{"compound": "the reaction CH3C(C)CHC(CH3)CHO* + O* → CH3C(C)CHC(CH3)CO* + OH* on Ru(0001)", "method": "harmonic transition-state theory on rev-vdW-DF2", "remark": "this method missed its lab check on barriers; a lower path, on which other bonds change too, may exist", "log10 of the site-normalized forward rate constant in s⁻¹ at unit coverages, 200 °C": -1.5, "log10 of the site-normalized forward rate constant in s⁻¹ at unit coverages, 300 °C": 1.1, "log10 of the site-normalized forward rate constant in s⁻¹ at unit coverages, 400 °C": 2.9, "300 °C reverse rate constant per site at unit coverages, log10(k/s⁻¹)": 0.8}